Simulation summary

Task: estimate the LAK ΔSCF on r2SCAN geometries result for an O atom (neighbours Ga at 1.77 Å (which has 4 O), Ga at 1.85 Å (4 O), Zn at 2.01 Å (4 O); 3.07 Å from the defect) at an O vacancy holding one H (charge +1; as H on metal; the missing O was bonded to 2 Ga and 1 Zn; nearest metals Ga at 1.8 Å, Zn at 1.8 Å, Ga at 2.9 Å, Zn at 3.8 Å and Ga at 3.9 Å) in amorphous InGaZnO4 (remark: not checked against measurements; a learned potential made the glass; without the cell's charged background, about 0.2 eV higher per unit of positive charge).
Answer: O 1s core-level binding energy shift relative to the O average in the defect-free film 0.73 eV